At the r2SCAN meta-GGA level, Cl substituted at Sc sites of the Al$_{3}$Sc(111)/wurtzite AlN(000-1) coincidence interface, N-terminated on the AlN side (areal solute density 1/1.16 nm⁻², commensurate 4:13 surface cells, θ = 13.9°, ε(AlN) = 3.2%, 3.2%) (remark: not checked against measurements; an idealized interface, with no sites tried inside the AlN; a lower, rearranged form isn't counted; the conductor would break within itself first; the fracture surfaces are metastable) shows a free-surface segregation energy from a substitutional site in bulk Al3Sc (negative if bound) (solute on the Al3Sc fracture surface) of -4.38 eV.